- Li2MnSiS4 (Pna21, no. 33): DFT (r2SCAN) Mn-site Vzz -1.28 ×10²¹ V/m², electric field gradient asymmetry η at the manganese nucleus 0.49, Mn quadrupolar coupling constant CQ (absolute value) 10.2 MHz, highest pure quadrupole resonance frequency of manganese 2.94 MHz, Si-site Vzz 0.24 ×10²¹ V/m², electric field gradient asymmetry η at the silicon nucleus 0.57
- Sc6IrZn5 (Cmmm, no. 65): DFT (r2SCAN) reflectivity for light of wavelength 450 nm 43 %, reflectivity for light of wavelength 550 nm 48 %, reflectivity for light of wavelength 633 nm 50 %, reflectivity for light of wavelength 650 nm 50 %